r²SCAN predicts that Nd3Mn4Sn4 [Immm] has a shear modulus of 45.8 GPa, a Young's modulus of 113 GPa, a Poisson ratio of 0.23, a density of 7.16 g/cm³, a hydrostatic bulk modulus of 69.8 GPa and a universal anisotropy index of 0.28.
r²SCAN gives NaLaGa4S8 [Fddd] a shear modulus of 24.9 GPa, a Young's modulus of 61.8 GPa, a Poisson ratio of 0.24, a density of 3.63 g/cm³, a hydrostatic bulk modulus of 39.0 GPa and a universal anisotropy index of 0.52.
r²SCAN+rVV10 predicts that CuMnIn2Te4 [I-42m] has a shear modulus of 8.7 GPa, a Young's modulus of 24.4 GPa, a Poisson ratio of 0.40, a density of 5.57 g/cm³, a hydrostatic bulk modulus of 39.1 GPa and a universal anisotropy index of 0.25.
r²SCAN predicts that Co2S3 [R-3c] has a shear modulus of 96.7 GPa, a Young's modulus of 237 GPa, a Poisson ratio of 0.23, a density of 5.10 g/cm³, a hydrostatic bulk modulus of 144 GPa and a universal anisotropy index of 0.33. In experiments on Co2S3 (phase not stated), the density is 4.8 g/cm³.
r²SCAN gives K3Yb(SO4)3 [Cc] a shear modulus of 18.9 GPa, a Young's modulus of 48.0 GPa, a Poisson ratio of 0.27, a density of 3.33 g/cm³, a hydrostatic bulk modulus of 33.7 GPa and a universal anisotropy index of 0.35.
r²SCAN predicts that Ba8AuGa2 [C2/m] has a shear modulus of 8.0 GPa, a Young's modulus of 20.5 GPa, a Poisson ratio of 0.27, a density of 4.98 g/cm³, a hydrostatic bulk modulus of 14.5 GPa and a universal anisotropy index of 0.88.
r²SCAN gives Sc3Pd2Zn3 [P-62m] a shear modulus of 29.6 GPa, a Young's modulus of 80.3 GPa, a Poisson ratio of 0.36, a density of 6.28 g/cm³, a hydrostatic bulk modulus of 93.3 GPa and a universal anisotropy index of 0.30.
r²SCAN gives Zr2CuBi3 [P-4m2] a shear modulus of 40.7 GPa, a Young's modulus of 105 GPa, a Poisson ratio of 0.29, a density of 10.1 g/cm³, a hydrostatic bulk modulus of 84.9 GPa and a universal anisotropy index of 0.57.
r²SCAN predicts that Sr3Rh4Sn4 [I-43m] has a shear modulus of 32.2 GPa, a Young's modulus of 86.0 GPa, a Poisson ratio of 0.33, a density of 7.15 g/cm³, a hydrostatic bulk modulus of 86.2 GPa and a universal anisotropy index of 0.01.
r²SCAN+U predicts that Ca2NbVO6 [P-1] has a shear modulus of 91.8 GPa, a Young's modulus of 235 GPa, a Poisson ratio of 0.28, a density of 4.54 g/cm³, a hydrostatic bulk modulus of 176 GPa and a universal anisotropy index of 0.18.
r²SCAN gives Zn3BeO4 [I-42m] a shear modulus of 61.4 GPa, a Young's modulus of 164 GPa, a Poisson ratio of 0.34, a density of 5.42 g/cm³, a hydrostatic bulk modulus of 166 GPa and a universal anisotropy index of 1.1.
r²SCAN gives Sc2CBi [P63/mmc] a shear modulus of 54.4 GPa, a Young's modulus of 138 GPa, a Poisson ratio of 0.26, a density of 6.86 g/cm³, a hydrostatic bulk modulus of 96.5 GPa and a universal anisotropy index of 0.24.
r²SCAN gives ordered Sr0.5Ca0.5O [P4/mmm] a shear modulus of 68.3 GPa, a Young's modulus of 168 GPa, a Poisson ratio of 0.23, a density of 4.25 g/cm³, a hydrostatic bulk modulus of 103 GPa and a universal anisotropy index of 0.03.
r²SCAN predicts that Sc5Al3C4 [P4/mbm] has a shear modulus of 89.4 GPa, a Young's modulus of 217 GPa, a Poisson ratio of 0.21, a density of 3.36 g/cm³, a hydrostatic bulk modulus of 125 GPa and a universal anisotropy index of 0.16.
r²SCAN+rVV10 predicts that Sc5Te8 [C2/m] has a shear modulus of 19.5 GPa, a Young's modulus of 50.1 GPa, a Poisson ratio of 0.29, a density of 5.28 g/cm³, a hydrostatic bulk modulus of 39.0 GPa and a universal anisotropy index of 0.32.
r²SCAN gives Sm3Mn4Sn4 [Immm] a shear modulus of 45.7 GPa, a Young's modulus of 113 GPa, a Poisson ratio of 0.24, a density of 7.46 g/cm³, a hydrostatic bulk modulus of 71.8 GPa and a universal anisotropy index of 0.27.
r²SCAN gives CaLa2Ag3 [P4/mmm] a shear modulus of 18.0 GPa, a Young's modulus of 47.9 GPa, a Poisson ratio of 0.33, a density of 6.61 g/cm³, a hydrostatic bulk modulus of 46.8 GPa and a universal anisotropy index of 0.42.
r²SCAN gives V3Mn2Ru [P4/mmm] a shear modulus of 93.8 GPa, a Young's modulus of 222 GPa, a Poisson ratio of 0.18, a density of 7.53 g/cm³, a hydrostatic bulk modulus of 117 GPa and a universal anisotropy index of 0.02.
r²SCAN gives NaC2O3N2H3 [P21/m] a shear modulus of 15.8 GPa, a Young's modulus of 40.7 GPa, a Poisson ratio of 0.29, a density of 1.91 g/cm³, a hydrostatic bulk modulus of 24.3 GPa and a universal anisotropy index of 5.0.
r²SCAN predicts that Y3Fe8Co [R-3m] has a shear modulus of 55.9 GPa, a Young's modulus of 144 GPa, a Poisson ratio of 0.29, a density of 6.84 g/cm³, a hydrostatic bulk modulus of 114 GPa and a universal anisotropy index of 0.10.
r²SCAN gives KNaZnO2 [C2/c] a shear modulus of 16.9 GPa, a Young's modulus of 46.4 GPa, a Poisson ratio of 0.37, a density of 3.55 g/cm³, a hydrostatic bulk modulus of 59.7 GPa and a universal anisotropy index of 7.5.
r²SCAN predicts that LaNi4Sb2 [P42/mnm] has a shear modulus of 46.2 GPa, a Young's modulus of 123 GPa, a Poisson ratio of 0.33, a density of 8.54 g/cm³, a hydrostatic bulk modulus of 118 GPa and a universal anisotropy index of 0.69.
r²SCAN gives V5W4Fe [P4/mmm] a shear modulus of 82.1 GPa, a Young's modulus of 220 GPa, a Poisson ratio of 0.34, a density of 12.3 g/cm³, a hydrostatic bulk modulus of 227 GPa and a universal anisotropy index of 0.41.
r²SCAN predicts that TiPt12In3 [P4/mmm] has a shear modulus of 76.7 GPa, a Young's modulus of 207 GPa, a Poisson ratio of 0.35, a density of 17.9 g/cm³, a hydrostatic bulk modulus of 227 GPa and a universal anisotropy index of 0.25.